Computed values

hexagonal FeTiAs (space group #189) by the learned potential PET-OMATPES, at its own relaxed structure and not DFT's → MLIP-relaxed volume 13.79 A^3/atom, MLIP formation energy (MLIP-relaxed structures) -0.641 eV atom⁻¹, MLIP energy above competing phases (MLIP-relaxed structures) 63 meV per atom
rhombohedral manganese(II) orthovanadate (space group #166) by r2SCAN+U → heat of formation -2.28 eV atom⁻¹